Computed values

## Hf$_2$CBi [No. 194]
SevenNet-0 (machine-learned potential) results
remark: without LO-TO splitting
top optical phonon: 443 cm⁻¹

## U2Cu4Sb5 [I4/mmm]
PET-OMat-S (machine-learned potential) results
energy of formation: -0.14 eV per atom

## Co$_2$PtCu [No. 99]
DFT (PBEsol) results
elastic constant C33: 263.5 GPa
elastic constant C44: 134.1 GPa
Poisson's ratio (Hill average): 0.314
longitudinal speed of sound in a polycrystal: 5.190 km/s
transverse speed of sound in a polycrystal: 2.705 km/s
elastic Debye temperature: 394.0 K

## TiRuSi [No. 62], ε$_{biax}$ = -1.5% in the (001) plane
r2SCAN meta-GGA results
longest distance from Ru to its first shell of neighbours: 2.413 Å
strain normal to the (001) plane: 1.951 %

## LiLuNiGe [No. 216]
PET-OMat-S (machine-learned potential) results
lowest optical phonon at the zone centre (negative if imaginary): 155.1 cm⁻¹

## Zr2Nb3CrN6 [P3m1], spins ferromagnetic
r2SCAN meta-GGA results
net moment: 0.21 μB per atom

## Eu2BiSb2 [Immm], +2% uniaxial strain along [010]
DFT (PBEsol) results
volume: 30.0 Å³ per atom

## S [Cmcm], at 6 GPa
r2SCAN meta-GGA results
calculated smallest direct gap: 1.132 eV